DFT results

TASK on r2SCAN geometries run on R3m-phase InGaZnO4 doped on the Zn site at Nb/(Nb + Zn) = 25 at.% (3.1×10²¹ Nb atoms/cm³), crystal with Ga and Zn in separate layers, periodic array of neutral dopants, at the undoped r2SCAN lattice, no spin-orbit coupling (remark: not checked against measurements) finished: folding-corrected band slope dE/dk at the Fermi surface relative to the undoped band's = 1, retained spectral weight (unfolded band, Fermi surface) = 95 %, Nb character of the band at the Fermi surface = 1.9 %, Fermi-surface band character from the original atom on the dopant site, before substitution = 1.9 %
r2SCAN on r2SCAN+rVV10 geometries run on 2H-MoTe2:Ta (P63/mmc, [Ta] = 4.1×10²⁰ cm⁻³, 3.12% of Mo sites), bulk layered crystal, periodic array of neutral dopants, at the undoped r2SCAN+rVV10 lattice, no spin-orbit coupling (remark: not checked against measurements) finished: folding-corrected band slope dE/dk at the Fermi surface relative to the undoped band's = 0.98, retained spectral weight (unfolded band, Fermi surface) = 73 %, Ta character of the band at the Fermi surface = 4.8 %, Fermi-surface band character from the original atom on the dopant site, before substitution = 2.4 %
HSE06 on r2SCAN geometries run on Si3Ge (P-4m2) with As on 3.12% of the Ge sites (3.8×10²⁰ cm⁻³), ordered alloy, periodic array of neutral dopants, at the undoped r2SCAN lattice, no spin-orbit coupling (remark: not checked against measurements) finished: folding-corrected band slope dE/dk at the Fermi surface relative to the undoped band's = 1.02, retained spectral weight (unfolded band, Fermi surface) = 90 %, As character of the band at the Fermi surface = 5.2 %, Fermi-surface band character from the original atom on the dopant site, before substitution = 1.3 %
LAK on r2SCAN geometries run on carbon-doped silicon (Fd-3m) with a substitutional dopant concentration of 9.2×10²⁰ cm⁻³ (1.85 at.%), periodic array of neutral dopants, at the undoped r2SCAN lattice, no spin-orbit coupling (remark: not checked against measurements) finished: ratio of doped to pristine conduction band velocity where EF would lie with one electron per dopant, corrected for the array's zone folding = 0.94, Bloch character of the unfolded conduction band at the filling level for one electron per dopant atom = 91 %, C character of the conduction band at the Fermi level corresponding to one electron per dopant = 3.5 %, pre-doping CB weight on the replaced atom at EF for 1 e⁻ per dopant = 1.9 %
LAK on r2SCAN geometries run on Al-doped Si3Ge (P-4m2, 1.56% of Ge sites substituted, 1.9×10²⁰ cm⁻³), ordered alloy, periodic array of neutral dopants, at the undoped r2SCAN lattice, no spin-orbit coupling (remark: not checked against measurements) finished: folding-corrected band slope dE/dk at the Fermi surface relative to the undoped band's = 0.97, retained spectral weight (unfolded band, Fermi surface) = 81 %, Al character of the band at the Fermi surface = 1.9 %, Fermi-surface band character from the original atom on the dopant site, before substitution = 0.5 %
HSE06 on r2SCAN geometries run on hexagonal SiC (4H, P6₃mc) with 1.0×10²¹ Ge atoms/cm³ occupying 2.08% of the Si positions, periodic array of neutral dopants, site beside 4 C (hexagonal), at the undoped r2SCAN lattice, site symmetry 3m, no spin-orbit coupling (remark: not checked against measurements; another form is close in energy, and other methods may prefer it) finished: ratio of doped to pristine conduction band velocity where EF would lie with one electron per dopant, corrected for the array's zone folding = 1, Bloch character of the unfolded conduction band at the filling level for one electron per dopant atom = 99 %, Ge character of the conduction band at the Fermi level corresponding to one electron per dopant = 1.0 %, pre-doping CB weight on the replaced atom at EF for 1 e⁻ per dopant = 1.5 %
TASK on r2SCAN geometries run on Si (Fd-3m) with Sn on 0.781% of the Si sites (3.9×10²⁰ cm⁻³), periodic array of neutral dopants, at the undoped r2SCAN lattice, no spin-orbit coupling (remark: not checked against measurements) finished: ratio of doped to pristine conduction band velocity where EF would lie with one electron per dopant, corrected for the array's zone folding = 1, Bloch character of the unfolded conduction band at the filling level for one electron per dopant atom = 99 %, Sn character of the conduction band at the Fermi level corresponding to one electron per dopant = 1.0 %, pre-doping CB weight on the replaced atom at EF for 1 e⁻ per dopant = 0.8 %
HSE06 on r2SCAN geometries run on tin-doped 4H-SiC (P6_3mc) with [Sn_C] = 7.6×10²⁰ cm⁻³ (1.56% of that sublattice), periodic array of neutral dopants, site beside 4 Si (hexagonal), at the undoped r2SCAN lattice, site symmetry 3m, no spin-orbit coupling (remark: not checked against measurements; another form is close in energy, and other methods may prefer it) finished: ratio of doped to pristine conduction band velocity where EF would lie with one electron per dopant, corrected for the array's zone folding = 0.98, Bloch character of the unfolded conduction band at the filling level for one electron per dopant atom = 96 %, Sn character of the conduction band at the Fermi level corresponding to one electron per dopant = 2.9 %, pre-doping CB weight on the replaced atom at EF for 1 e⁻ per dopant = 0.3 %